formula & symmetry & case & functional & result \\
\hline
SnCoCu$_2$ & F-43m & using the Au$_2$CoSn cell parameters & PBEsol & DOS within ~0.2 eV of E$_F$ 0.888 states/eV per atom; average electron speed at the Fermi level 3.341 10⁵ m/s; spin polarization near the Fermi level -55.02 %; maximum site-projected spin moment 1.274 μB \\
hcp ruthenium & P6$_3$/mmc & ε = +1.5% along [11-20], all other strain components zero & LAK & DOS within ~0.2 eV of E$_F$ 0.845 states/eV per atom; average electron speed at the Fermi level 6.273 10⁵ m/s; E$_{strained}$ − E$_{unstrained}$ 5.235 meV/atom; uniaxial tensile stress (negative in compression) 7.488 GPa \\